## gas-phase ligand exchange between TiF$_{4}$ and SiH$_{2}$I$_{2}$ to form TiF$_{3}$I and SiH$_{2}$FI
ωB97M-V//ωB97X-D3(BJ) results
remark: not checked against measurements
enthalpy of reaction at 298 K: -9.6 kJ mol⁻¹
Gibbs free energy of reaction at 100 °C and 1 bar: -16.3 kJ mol⁻¹
Gibbs free energy of reaction at 200 °C and 1 bar: -18.2 kJ mol⁻¹
Gibbs free energy of reaction at 300 °C and 1 bar: -20.0 kJ mol⁻¹
Gibbs free energy of reaction at 400 °C and 1 bar: -21.8 kJ mol⁻¹

## gas-phase protolysis Pt(MeCp)(CH3)3 + CH3OH → Pt(CH3O)(CH3)3 + MeCpH, MeCpH: 1-methylcyclopentadiene
r2SCAN-D4//ωB97X-D3(BJ) results
remark: the same calculation in ωB97M-V missed its lab check on transition metals' reaction enthalpies
enthalpy of reaction at 298 K: 127.8 kJ mol⁻¹

## gas-phase reaction Hf(CH3O)3Cp + SiH3OH → Hf(OSiH3)(CH3O)3 + CpH, second reactant: a molecular model of a lone silanol, in its smallest model; surface modeled: silica
PBE0-D3(BJ)//ωB97X-D3(BJ) results
remark: not checked against measurements
enthalpy of reaction at 298 K: -13.5 kJ mol⁻¹

## gas-phase reaction Ge(OEt)4 + HF → GeF(OEt)3 + EtOH
ωB97M-V//PBE0-D3(BJ) results
remark: not checked against measurements
reaction enthalpy at 298 K: -20.6 kJ mol⁻¹
ΔG$_{rxn}$ at 298 K and 1 bar: -36 kJ mol⁻¹
ΔG$_{rxn}$ at 500 K and 1 bar: -47 kJ mol⁻¹
ΔG$_{rxn}$ at 700 K and 1 bar: -59 kJ mol⁻¹

## gas-phase reaction Al(C2H5)Br2 → AlBr2 + C2H5
ωB97M-V//PBE0-D3(BJ) results
remark: not checked against measurements
reaction enthalpy at 298 K: 326.7 kJ mol⁻¹

## SiH(CH$_{2}$)(CH$_{3}$)$_{2}$ + H$_{2}$ abstraction channel of the gas-phase H + SiH(CH$_{3}$)$_{3}$ reaction
r2SCAN-D4//ωB97X-D3(BJ) results
enthalpy of reaction at 298 K: -23.7 kJ mol⁻¹

## gas-phase reaction WOCl4 + H2 → W(O)HCl3 + HCl
CCSD(T)//PBE0-D3(BJ) results
remark: not checked against measurements
reaction enthalpy at 298 K: 63.8 kJ mol⁻¹

## gas-phase reaction CH3C(CH3)NH → CH3CNH + CH3
r2SCAN-D4//PBE0-D3(BJ) results
reaction enthalpy at 298 K: 339.0 kJ mol⁻¹

## gas-phase reaction Zn(vinyl)2 → ZnH(vinyl) + C2H2
PBE0-D3(BJ) results
remark: not checked against measurements
reaction enthalpy at 298 K: 180.5 kJ mol⁻¹
ΔrS(298 K, 1 bar): 134 J/(mol K)

## gas-phase reaction Li(acac) + H2O → Li(OH) + Hacac, acac: acetylacetonato
r2SCAN-D4//PBE0-D3(BJ) results
remark: not checked against measurements
reaction enthalpy at 298 K: 144.2 kJ mol⁻¹

## gas-phase reaction TiI3 → TiI2 + I
ωB97M-V//PBE0-D3(BJ) results
remark: not checked against measurements; unsure, as CCSD(T) disagrees
reaction enthalpy at 298 K: 249.5 kJ mol⁻¹

## gas-phase reaction Ti(CH3CH(CH3)O)4 → TiH(CH3CH(CH3)O)3 + CH3C(CH3)O
ωB97M(2)//PBE0-D3(BJ) results
remark: not checked against measurements
reaction enthalpy at 298 K: 201.1 kJ mol⁻¹

## the gas-phase reaction Ru(EtCp)2 + SiH(NH2)3 → RuH(EtCp) + Si(NH2)3(cyclo[C(CH2CH3)CHCHCHCH]), second reactant: a molecular model of a hydride on nitride; surface modeled: silicon nitride
PBE0-D3(BJ)//ωB97X-D3(BJ) results
remark: not checked against measurements
enthalpy of reaction at 298 K: 355.9 kJ mol⁻¹

## gas-phase reaction CH3CHNC(CH3)NC(CH2)CH3 → CH3CHNCNC(CH2)CH3 + CH3
r2SCAN+rVV10//PBE0-D3(BJ) results
remark: not checked against measurements
reaction enthalpy at 298 K: 288.3 kJ mol⁻¹

## gas-phase reaction AsCl3 + H2O → AsCl2(OH) + HCl
PBE0-D3(BJ) results
remark: not checked against measurements
reaction enthalpy at 298 K: 20.0 kJ mol⁻¹
ΔrS(298 K, 1 bar): 3 J/(mol K)

## the gas-phase reaction Al(N(CH3)2)2(iPr-amd) → AlH(N(CH3)2)(iPr-amd) + CH3NCH2, iPr-amd: N,N'-diisopropylacetamidinate
r2SCAN+rVV10//PBE0-D3(BJ) results
remark: not checked against measurements
reaction enthalpy at 298 K: 172.0 kJ mol⁻¹